DFT results

Task: estimate the HSE06 result for Ta-site Re (ReTa) in ferroelectric lithium metatantalate [R3c].
Answer: shortest Re–O bond length, q = -1 1.99 Å, displacement of Re from the lattice site in charge state -1 0.09 Å, shortest Re–O bond length, q = -2 2.01 Å and displacement of Re from the lattice site in charge state -2 0.11 Å

Q: What does r²SCAN give for Zr-site Re (ReZr) in HfZrO4 (hafnium zirconate) [P-1] (atomically ordered alloy)?
A: The shortest Re–O bond length, q = +3 is 1.84 Å, the displacement of Re from the lattice site in charge state +3 is 0.03 Å, the shortest Re–O bond length, q = -1 is 2.01 Å, the displacement of Re from the lattice site in charge state -1 is 0.36 Å, the shortest Re–O bond length, q = -2 is 2.02 Å and the displacement of Re from the lattice site in charge state -2 is 0.42 Å.